{"formula": "GeSF2", "sg": "Pnna", "xc": "r²SCAN+rVV10", "electron effective mass [m_0]": 0.55}
{"formula": "Rb2UNbO6", "sg": "Fm-3m", "xc": "r²SCAN+U", "electron effective mass [m_0]": 2.40}
{"formula": "NpBr3F", "sg": "Ima2", "xc": "r²SCAN+rVV10", "electron effective mass [m_0]": 11.00}
{"formula": "KBa2LaF8", "sg": "I-4m2", "xc": "r2SCAN", "electron effective mass [m_0]": 23.00}
{"formula": "BaCe2CoS5", "sg": "I4/mcm", "xc": "r2SCAN", "electron effective mass [m_0]": 3.30}
{"formula": "Li2ScGaBr6", "sg": "R3", "xc": "r²SCAN+rVV10", "electron effective mass [m_0]": 3.50}
{"formula": "Cs4OBrF", "sg": "P2_1/m", "xc": "r²SCAN+rVV10", "electron effective mass [m_0]": 0.45}
{"formula": "Ba4SbAsO", "sg": "I4mm", "xc": "r²SCAN+rVV10", "electron effective mass [m_0]": 0.28}
{"formula": "Pb8O5(AsO4)2", "sg": "C2/m", "xc": "r2SCAN", "electron effective mass [m_0]": 0.36}
{"formula": "titanium(IV) sulfite (Ti(SO3)2)", "sg": "P2_1/c", "xc": "r²SCAN+U", "electron effective mass [m_0]": 2.50}
{"formula": "Rb4NpPu3Te8", "sg": "R-3m", "xc": "r²SCAN+rVV10", "electron effective mass [m_0]": 17.00}
{"formula": "Li3Ca2NpS6", "sg": "C2/m", "xc": "r2SCAN", "electron effective mass [m_0]": 4.30}
{"formula": "LaCu2PuO2Te2", "sg": "P4mm", "xc": "r2SCAN", "electron effective mass [m_0]": 25.00}
{"formula": "SrPt2S4", "sg": "P2_1/m", "xc": "r2SCAN", "electron effective mass [m_0]": 0.77}
{"formula": "Fe4OF6", "sg": "P-1", "xc": "r²SCAN+U", "electron effective mass [m_0]": 0.58}
{"formula": "aluminium oxychloride (AlOCl)", "sg": "Pmmn", "xc": "r²SCAN+rVV10", "electron effective mass [m_0]": 0.40}
{"formula": "C10H11CdNO8", "sg": "P-1", "xc": "r²SCAN+rVV10", "electron effective mass [m_0]": 4.90}
{"formula": "C21H17NO", "sg": "P2_1", "xc": "r²SCAN+rVV10", "electron effective mass [m_0]": 5.30}
{"formula": "Ce2BiCuS5", "sg": "Pnma", "xc": "r2SCAN", "electron effective mass [m_0]": 10.00}
{"formula": "PdAu2F6", "sg": "P-1", "xc": "r²SCAN+rVV10", "electron effective mass [m_0]": 1.70}
{"formula": "La3MoO7", "sg": "P2_12_12_1", "xc": "r²SCAN+U", "electron effective mass [m_0]": 6.70}
{"formula": "Cs2Ga2Sb2O7", "sg": "P-3m1", "xc": "r2SCAN", "electron effective mass [m_0]": 0.90}
{"formula": "Cs4Ag2SbP", "sg": "Amm2", "xc": "r²SCAN+rVV10", "electron effective mass [m_0]": 0.44}
{"formula": "LiIn5O8", "sg": "F-43m", "xc": "r2SCAN", "electron effective mass [m_0]": 0.23}